DFT results

K6PSbTe8 in Amm2 was studied in r²SCAN, where its average electron effective mass equals 0.52 mₑ.
Within r2SCAN+rVV10, AgAu2In2 in P3m1 (under 4 GPa pressure) (remark: doubtful) is found to have a DOS near EF (about ±0.2 eV) of 0.335 states/eV per atom.
Within HSE, Al2Ge2O5 in P-3m1 (on the lattice of Sc2Ge2O5) is found to have a calculated lowest direct band-gap energy E_dir of 1.633 eV.
Within GGA-PBE, CrP8Ta in C2 (remark: doubtful: it includes the strain energy of another functional's geometry) is found to have an enthalpy of formation of -0.29 eV atom⁻¹.
zinc rhodate (ZnRh2O4) in Fd-3m was studied in HSE06@PBE, where its calculated band gap equals 2.65 eV. In experiments on ZnRh2O4 (Fd-3m), the band gap is 2.2 eV (spinel, approximate).
Se2SnTeZn2 in P-3m1 was studied in GGA-PBEsol, where its DOS near EF (about ±0.2 eV) equals 0.152 states/eV per atom.
Within DFT-LDA, Cl2Li5PS4 in Amm2 (under uniaxial strain of +0.75% in the [010] direction) is found to have a V/N of 17.4 A^3/atom.
Si2TiV in Pmmm was studied in GGA-PBEsol, where its DOS near EF (about ±0.2 eV) equals 0.698 states/eV per atom and its average electron speed at the Fermi level equals 3.607 10⁵ m/s.
Within GGA-PBE, FeTeSe in Pmn21 (+1% biaxial strain in the (001) plane) is found to have a V/N of 19.3 A^3/atom.
LaNaO4V in I4mm was studied in GGA-PBE, where its DOS near EF (about ±0.2 eV) equals 0.503 states/eV per atom, its DOS spin polarization near EF equals 86.88 % and its largest local spin magnetic moment μ_spin equals 0.704 Bohr magnetons.
B3GaN2P2 in Imm2 (+0.8% equibiaxial strain in (010)) was studied in MACE-MPA-0+D3(BJ) (machine-learned potential) (remark: doubtful: it relaxed to a cell whose proportions differ from the given one's by over 8%), where its ΔE vs. the undeformed cell equals 2.096 meV/atom and its avg. in-plane stress (+ = tension) equals 3.387 GPa.
Within WC, AgCoZn2 in P4/mmm (+0.5% equibiaxial strain in (001)) is found to have an average electron speed at the Fermi level of 4.896 10⁵ m/s.